Computed values

Formula & System & Method & Remark & Result \\
\hline
the gas-phase ligand exchange RhH(CO)4 + In(CH3)3 → Rh(CH3)(CO)4 + InH(CH3)2 & - & transition-state theory with Eckart tunneling on PBE0-D3(BJ)//ωB97X-D3(BJ) & not checked against measurements; a far lower saddle may exist & log10 k at 100 °C (high-pressure limit, k in cm³ molecule⁻¹ s⁻¹) -40.0; log10 k at 200 °C (high-pressure limit, k in cm³ molecule⁻¹ s⁻¹) -34.8; log10 k at 300 °C (high-pressure limit, k in cm³ molecule⁻¹ s⁻¹) -31.4; log10 k at 400 °C (high-pressure limit, k in cm³ molecule⁻¹ s⁻¹) -29.0 \\
the gas-phase oxidative addition Cu(acac) + NH3 → CuH(acac)(NH2) & acac: acetylacetonate & transition-state theory with Eckart tunneling on PBE0-D3(BJ)//ωB97X-D3(BJ) & the same calculation in ωB97M-V missed its lab check on rates; needs a change of spin, so may be far slower; may be far slower at low pressure; a path in another spin may be far faster & log10(k∞/cm³ molecule⁻¹ s⁻¹) at 100 °C on the triplet surface -43.5; log10(k∞/cm³ molecule⁻¹ s⁻¹) at 200 °C on the triplet surface -37.0; log10(k∞/cm³ molecule⁻¹ s⁻¹) at 300 °C on the triplet surface -32.7; log10(k∞/cm³ molecule⁻¹ s⁻¹) at 400 °C on the triplet surface -29.6 \\
bimolecular gas-phase abstraction step SiH3 + CrO2Cl2 → SiH3Cl + CrO2Cl & - & transition-state theory with Eckart tunneling on r2SCAN-D4//ωB97X-D3(BJ) & not checked against measurements; overstated, as the saddle lies below the reactants & log10 k at 100 °C (high-pressure limit, k in cm³ molecule⁻¹ s⁻¹) -9.9; log10 k at 200 °C (high-pressure limit, k in cm³ molecule⁻¹ s⁻¹) -10.4; log10 k at 300 °C (high-pressure limit, k in cm³ molecule⁻¹ s⁻¹) -10.7; log10 k at 400 °C (high-pressure limit, k in cm³ molecule⁻¹ s⁻¹) -11.0 \\
gas-phase ligand exchange TiCpCl3 + SiH3N(CH3)2 → Ti(N(CH3)2)CpCl2 + SiH3Cl & - & transition-state theory with Eckart tunneling on ωB97M-V//ωB97X-D3(BJ) & not checked against measurements & log10 k at 100 °C (high-pressure limit, k in cm³ molecule⁻¹ s⁻¹) -25.7; log10 k at 200 °C (high-pressure limit, k in cm³ molecule⁻¹ s⁻¹) -23.9; log10 k at 300 °C (high-pressure limit, k in cm³ molecule⁻¹ s⁻¹) -22.7; log10 k at 400 °C (high-pressure limit, k in cm³ molecule⁻¹ s⁻¹) -21.8 \\
vapor-phase conversion of NbBr5 and SiH(CH3)3 into NbHBr4 and SiBr(CH3)3 by exchange of ligands & - & transition-state theory with Eckart tunneling on PBE0-D3(BJ)//ωB97X-D3(BJ) & not checked against measurements & log10 k at 100 °C (high-pressure limit, k in cm³ molecule⁻¹ s⁻¹) -19.7; log10 k at 200 °C (high-pressure limit, k in cm³ molecule⁻¹ s⁻¹) -18.7; log10 k at 300 °C (high-pressure limit, k in cm³ molecule⁻¹ s⁻¹) -18.1; log10 k at 400 °C (high-pressure limit, k in cm³ molecule⁻¹ s⁻¹) -17.7 \\
vapor-phase conversion of TaH2I3 and AlH3 into TaH3I2 and AlH2I by exchange of ligands & - & transition-state theory with Eckart tunneling on PBE0-D3(BJ)//ωB97X-D3(BJ) & not checked against measurements; in ωB97M-V at 300 °C it's limited by collisions, so only an upper bound; overstated, as the saddle lies below the reactants; the pair may be trapped as a complex & log10 k at 100 °C (high-pressure limit, k in cm³ molecule⁻¹ s⁻¹) -9.4; log10 k at 200 °C (high-pressure limit, k in cm³ molecule⁻¹ s⁻¹) -9.4; log10 k at 300 °C (high-pressure limit, k in cm³ molecule⁻¹ s⁻¹) -9.3; log10 k at 400 °C (high-pressure limit, k in cm³ molecule⁻¹ s⁻¹) -9.3 \\
gas-phase protolysis ScCp3 + CH3OH → Sc(CH3O)Cp2 + CpH & - & transition-state theory with Eckart tunneling on ωB97M-V//ωB97X-D3(BJ) & this method missed its lab check on rates; overstated, as the saddle lies below the reactants & log10 k at 100 °C (high-pressure limit, k in cm³ molecule⁻¹ s⁻¹) -11.1; log10 k at 200 °C (high-pressure limit, k in cm³ molecule⁻¹ s⁻¹) -11.8; log10 k at 300 °C (high-pressure limit, k in cm³ molecule⁻¹ s⁻¹) -12.2; log10 k at 400 °C (high-pressure limit, k in cm³ molecule⁻¹ s⁻¹) -12.4 \\
homogeneous gas-phase protolytic reaction between Ta(CH3O)2(OH)3 and H2O producing Ta(CH3O)(OH)4 and CH3OH & - & transition-state theory with Eckart tunneling on PW6B95-D3(BJ)//ωB97X-D3(BJ) & the same calculation in ωB97M-V missed its lab check on rates; overstated, as the saddle lies below the reactants & log10 k at 100 °C (high-pressure limit, k in cm³ molecule⁻¹ s⁻¹) -14.6; log10 k at 200 °C (high-pressure limit, k in cm³ molecule⁻¹ s⁻¹) -14.4; log10 k at 300 °C (high-pressure limit, k in cm³ molecule⁻¹ s⁻¹) -14.2; log10 k at 400 °C (high-pressure limit, k in cm³ molecule⁻¹ s⁻¹) -14.0 \\
gas-phase reaction Hf(CH3O)3Cp + SiH(OSiH3)3 → HfH(CH3O)3 + Si(OSiH3)3(cyclo[CHCHCHCHCH]) & second reactant: a molecular model of a hydride; surface modeled: silica & transition-state theory with Eckart tunneling on ωB97M-V//ωB97X-D3(BJ) & not checked against measurements; another of the model's groups binds in the highest saddle, which may lie too low & log10 k at 100 °C (high-pressure limit, k in cm³ molecule⁻¹ s⁻¹) -31.8; log10 k at 200 °C (high-pressure limit, k in cm³ molecule⁻¹ s⁻¹) -28.7; log10 k at 300 °C (high-pressure limit, k in cm³ molecule⁻¹ s⁻¹) -26.7; log10 k at 400 °C (high-pressure limit, k in cm³ molecule⁻¹ s⁻¹) -25.2 \\
gas-phase protolysis SiH3N(CH3)2 + CH3C(O)OH → SiH2(N(CH3)2)(OC(CH3)(O)) + H2 & - & transition-state theory with Eckart tunneling on PBE0-D3(BJ)//ωB97X-D3(BJ) & the same calculation in ωB97M-V missed its lab check on rates & log10 k at 100 °C (high-pressure limit, k in cm³ molecule⁻¹ s⁻¹) -24.4; log10 k at 200 °C (high-pressure limit, k in cm³ molecule⁻¹ s⁻¹) -22.5; log10 k at 300 °C (high-pressure limit, k in cm³ molecule⁻¹ s⁻¹) -21.3; log10 k at 400 °C (high-pressure limit, k in cm³ molecule⁻¹ s⁻¹) -20.5 \\
gas-phase oxidative addition Pt(CH3)2(cod) + Cl2 → Pt(CH3)2(cod)Cl2 & cod: 1,5-cyclooctadiene & transition-state theory with Eckart tunneling on PBE0-D3(BJ)//ωB97X-D3(BJ) & the same calculation in ωB97M-V missed its lab check on rates; may be far slower at low pressure & log10 k at 100 °C (high-pressure limit, k in cm³ molecule⁻¹ s⁻¹) -26.6; log10 k at 200 °C (high-pressure limit, k in cm³ molecule⁻¹ s⁻¹) -23.9; log10 k at 300 °C (high-pressure limit, k in cm³ molecule⁻¹ s⁻¹) -22.0; log10 k at 400 °C (high-pressure limit, k in cm³ molecule⁻¹ s⁻¹) -20.8 \\
addition reaction MoO2Cl2 + HBr → MoO(OH)BrCl2 in the gas phase & - & transition-state theory with Eckart tunneling on r2SCAN-D4//ωB97X-D3(BJ) & not checked against measurements; may be far slower at low pressure & log10 k at 100 °C (high-pressure limit, k in cm³ molecule⁻¹ s⁻¹) -19.4; log10 k at 200 °C (high-pressure limit, k in cm³ molecule⁻¹ s⁻¹) -18.2; log10 k at 300 °C (high-pressure limit, k in cm³ molecule⁻¹ s⁻¹) -17.3; log10 k at 400 °C (high-pressure limit, k in cm³ molecule⁻¹ s⁻¹) -16.7 \\
homogeneous gas-phase protolytic reaction between Ta(NH2)2F3 and NH3 producing Ta(NH2)3F2 and HF & - & transition-state theory with Eckart tunneling on r2SCAN-D4//ωB97X-D3(BJ) & the same calculation in ωB97M-V missed its lab check on rates & log10 k at 100 °C (high-pressure limit, k in cm³ molecule⁻¹ s⁻¹) -23.5; log10 k at 200 °C (high-pressure limit, k in cm³ molecule⁻¹ s⁻¹) -20.7; log10 k at 300 °C (high-pressure limit, k in cm³ molecule⁻¹ s⁻¹) -19.2; log10 k at 400 °C (high-pressure limit, k in cm³ molecule⁻¹ s⁻¹) -18.3 \\
gas-phase ligand exchange Ru(acac)2(CO)2 + AlH3 → RuH(acac)(CO)2 + AlH2(acac) & acac: acetylacetonate & transition-state theory with Eckart tunneling on PW6B95-D3(BJ)//ωB97X-D3(BJ) (ωB97X-V for some structures) & not checked against measurements; one step's saddle wasn't found in DFT; overstated, as the saddle lies below the reactants & log10 k at 100 °C (high-pressure limit, k in cm³ molecule⁻¹ s⁻¹) -9.4; log10 k at 200 °C (high-pressure limit, k in cm³ molecule⁻¹ s⁻¹) -9.4; log10 k at 300 °C (high-pressure limit, k in cm³ molecule⁻¹ s⁻¹) -9.7; log10 k at 400 °C (high-pressure limit, k in cm³ molecule⁻¹ s⁻¹) -10.1 \\
gas-phase ligand exchange TaH3Cp2 + AlCl3 → TaH2Cp2Cl + AlHCl2 & - & transition-state theory with Eckart tunneling on PW6B95-D3(BJ)//ωB97X-D3(BJ) & not checked against measurements; overstated, as the saddle lies below the reactants; the pair may be trapped as a complex & log10 k at 100 °C (high-pressure limit, k in cm³ molecule⁻¹ s⁻¹) -16.8; log10 k at 200 °C (high-pressure limit, k in cm³ molecule⁻¹ s⁻¹) -15.3; log10 k at 300 °C (high-pressure limit, k in cm³ molecule⁻¹ s⁻¹) -14.9; log10 k at 400 °C (high-pressure limit, k in cm³ molecule⁻¹ s⁻¹) -14.9 \\
homogeneous gas-phase protolytic reaction between Mo(OH)3Cl2 and H2O producing Mo(OH)4Cl and HCl & - & transition-state theory with Eckart tunneling on r2SCAN-D4//ωB97X-D3(BJ) & the same calculation in ωB97M-V missed its lab check on rates & log10 k at 100 °C (high-pressure limit, k in cm³ molecule⁻¹ s⁻¹) -14.8; log10 k at 200 °C (high-pressure limit, k in cm³ molecule⁻¹ s⁻¹) -14.6; log10 k at 300 °C (high-pressure limit, k in cm³ molecule⁻¹ s⁻¹) -14.5; log10 k at 400 °C (high-pressure limit, k in cm³ molecule⁻¹ s⁻¹) -14.3 \\